compound, space group, case, lab value, theory, result
PtCoSi, P4/nmm, -, -, optB86b-vdW, volume per atom 13 Å^3/atom
CsIrTe₂, P6₃/mmc, -, -, HSE, theoretical band gap 1.6 eV
HfO2, Pca21, +1% biaxial strain in the (100) plane, unstrained HfO2 (phase not stated): density 10 g/cm³, r²SCAN, a-axis length 5.212 Å; cell length b 5.081 Å; c-axis lattice parameter 5.110 Å; D_calc 10.33 g/cc; mean NN distance 2.071 Å; min. Hf–1NN distance 2.043 Å
NaLiAg₂HfS₄, P4̄2m, under biaxial strain of +2% in the (001) plane, -, evGW0@r2SCAN, theoretical minimum direct energy gap 3.956 eV